First-principles data

Boltzmann equation in the hybrid HSE06 predicts that monoclinic AgAuCs4Ni2O8 [Cm] (temperature: 300) has a phonon ⟨Γ/ω⟩ at 300 K (HSE06, BTE) of 4.82 % and a coherence (tunnelling) conductivity normalised to total κ_L at 300 K (HSE06 + BTE) of 16.95 %.
Boltzmann equation in the hybrid HSE06 predicts that K6MgBr8 [Fm-3m] (temperature: 300) has a phonon ⟨Γ/ω⟩ at 300 K (HSE06, BTE) of 6.86 %.
Boltzmann equation in the hybrid HSE06 gives RaHfSe3 [Pnma] (temperature: 300) a phonon ⟨Γ/ω⟩ at 300 K (HSE06, BTE) of 8.41 %.
Boltzmann equation in the hybrid HSE06 predicts that trigonal C3Mg2MnN6 [P-3m1] (temperature: 300) has a phonon ⟨Γ/ω⟩ at 300 K (HSE06, BTE) of 1.60 % and a coherence (tunnelling) conductivity normalised to total κ_L at 300 K (HSE06 + BTE) of 5.00 %.
Boltzmann equation in the hybrid HSE06 gives monoclinic FeIrSb5Te [C2/m] (temperature: 300, grain: 50) a phonon ⟨Γ/ω⟩ at 300 K (HSE06, BTE) of 0.30 % and a coherence (tunnelling) conductivity normalised to total κ_L at 300 K (HSE06 + BTE) of 0.58 %.
Boltzmann equation in the hybrid HSE06 predicts that monoclinic AsGeMo [C2/m] (temperature: 300) has a phonon ⟨Γ/ω⟩ at 300 K (HSE06, BTE) of 0.37 % and a coherence (tunnelling) conductivity normalised to total κ_L at 300 K (HSE06 + BTE) of 0.56 %.
Boltzmann equation in the hybrid HSE06 gives tetragonal MgMnS2 [P-4m2] (temperature: 300) a phonon ⟨Γ/ω⟩ at 300 K (HSE06, BTE) of 0.93 % and a coherence (tunnelling) conductivity normalised to total κ_L at 300 K (HSE06 + BTE) of 0.46 %.
Boltzmann equation in the hybrid HSE06 gives monoclinic MnO4Pt [P2/m] (temperature: 300) a phonon ⟨Γ/ω⟩ at 300 K (HSE06, BTE) of 0.81 % and a coherence (tunnelling) conductivity normalised to total κ_L at 300 K (HSE06 + BTE) of 0.51 %.
Boltzmann equation in the hybrid HSE06 gives CuBe2O3 [P42/mmc] (temperature: 300) a phonon ⟨Γ/ω⟩ at 300 K (HSE06, BTE) of 0.37 % and a coherence (tunnelling) conductivity normalised to total κ_L at 300 K (HSE06 + BTE) of 0.50 %.
Boltzmann equation in the hybrid HSE06 predicts that tetragonal Ge2O6V [P42/mnm] (temperature: 300) has a phonon ⟨Γ/ω⟩ at 300 K (HSE06, BTE) of 1.18 % and a coherence (tunnelling) conductivity normalised to total κ_L at 300 K (HSE06 + BTE) of 3.52 %.
Boltzmann equation in the hybrid HSE06 predicts that orthorhombic CsO3V [Pbcm] (temperature: 300) (remark: relaxed again to an a axis 8% longer than its try's) has a phonon ⟨Γ/ω⟩ at 300 K (HSE06, BTE) of 52.26 %.
Boltzmann equation in the hybrid HSE06 predicts that monoclinic Cu2LaO4 [C2/m] (temperature: 300) has a phonon ⟨Γ/ω⟩ at 300 K (HSE06, BTE) of 1.79 % and a coherence (tunnelling) conductivity normalised to total κ_L at 300 K (HSE06 + BTE) of 5.70 %.